compound	space group	method	result
Hf2TiO6	P42/mnm	r²SCAN with the gap of HSE06, with independent particles	film's extinction coefficient k at 193 nm 0.74; film's refractive index n at 193 nm 2.10
Na2CrO4	Cmcm	r²SCAN with the gap of HSE06, with independent particles	film's extinction coefficient k at 193 nm 0.78; film's refractive index n at 193 nm 2.17
CsHg3Bi	I4mm	r²SCAN+rVV10, with independent particles	film's extinction coefficient k at 193 nm 1.41; film's refractive index n at 193 nm 0.88; thickness for an optical density of 3 at 193 nm 81 nm
SrNiGe2	Cmcm	r²SCAN, with independent particles	film's extinction coefficient k at 193 nm 1.97; film's refractive index n at 193 nm 1.46
GdZnGa3	Pm-3m	r²SCAN+rVV10, with independent particles	film's extinction coefficient k at 193 nm 2.32; film's refractive index n at 193 nm 0.76
Sc3PbC	Pm-3m	r²SCAN, with independent particles	film's extinction coefficient k at 193 nm 1.92; film's refractive index n at 193 nm 1.41
MoOs2	C2/m	r²SCAN, with independent particles	film's extinction coefficient k at 193 nm 3.10; film's refractive index n at 193 nm 1.12; thickness for an optical density of 3 at 193 nm 35 nm
BaAlSi5O2N7	P1	r²SCAN with the gap of HSE06, with independent particles	film's extinction coefficient k at 193 nm 0.34; film's refractive index n at 193 nm 2.46
In5Se8	F-43m	r²SCAN+rVV10, with independent particles	film's extinction coefficient k at 193 nm 2.07; film's refractive index n at 193 nm 1.91
Y3NiSn3	C2/m	r²SCAN, with independent particles	film's extinction coefficient k at 193 nm 2.28; film's refractive index n at 193 nm 1.37
ScSbTe	Pnma	r²SCAN+rVV10 with the gap of HSE06, with independent particles	film's extinction coefficient k at 193 nm 2.30; film's refractive index n at 193 nm 1.23
LaPdGa6	P4/mmm	r²SCAN, with independent particles	film's extinction coefficient k at 193 nm 2.07; film's refractive index n at 193 nm 1.01
CoRuSe4	P21/c	r²SCAN, with independent particles	film's extinction coefficient k at 193 nm 1.68; film's refractive index n at 193 nm 1.55
Ca3Ga2Sn2	Immm	r²SCAN, with independent particles	film's extinction coefficient k at 193 nm 2.08; film's refractive index n at 193 nm 1.03
NaV3(SO4)2(OH)6	R-3m	r²SCAN+U with the gap of HSE06, with independent particles	film's extinction coefficient k at 193 nm 0.20; film's refractive index n at 193 nm 1.78
zinc-blende GaN	F-43m	r²SCAN with the gap of HSE06, with independent particles	film's extinction coefficient k at 193 nm 0.44; film's refractive index n at 193 nm 2.71